Calculations on the (100) facet of IrCuAl$_4$ (I422) (9.1 Å thick film) with GGA-PBE yield an electron work function of 4.2 eV.
Calculations on a nanosheet of PtTe (R-3m) (1 ML) with LDA yield an electron work function of 4.9 eV.
Calculations on the (010) facet of MnP-type PdSn (6.0 Å thick film) with GGA-PBE yield an electron work function of 4.2 eV.
Calculations on a (001)-oriented slab of CrO$_2$ (chromium dioxide) (approximately 7 Å thick, with Se on the outermost O sites) with GGA-PBEsol yield an electron work function of 4.7 eV.
Calculations on the (10-10) facet of C14 ZrOs$_2$ (13.4 Å thick film) with LDA yield an electron work function of 3.7 eV.
With GGA-PBEsol, we obtain for the (001) surface of Cr3S4-type FeTi2S4 (C2/m) (5.3 Å film) an electron work function of 4.6 eV.
Calculations on the (110) facet of ZrTi$_2$N$_3$ (I4/mmm) (4.4 Å thick film) with r²SCAN yield an electron work function of 2.4 eV.
Calculations on the (111) facet of fcc copper (6.2 Å thick film) with r²SCAN yield an electron work function of 4.8 eV. Experiment gives the (111) surface of Cu (Fm-3m) a work function of 4.94 eV (fcc, single crystal, (111) face, photoemission).
With GGA-PBEsol, we obtain for the (100) facet of Nb$_2$V$_2$CN$_3$ (Imm2) (7.2 Å thick film) an electron work function of 4.1 eV.
Calculations on the (11-20) facet of BeTiCTe (R3m) (8.4 Å thick film) with GGA-PBEsol (remark: doubtful: the cells may differ in a second way, such as a distortion that only some of them made, so their differences needn't come from the stated change) yield an electron work function of 4.2 eV.
With rSCAN, we obtain for the (110) facet of NbP (niobium phosphide) (I4$_1$md) (5.9 Å thick film) an electron work function of 3.9 eV.
With revPBE, we obtain for the (110) facet of Ti$_2$AgIn (P4mm) (4.6 Å thick film) an electron work function of 3.8 eV.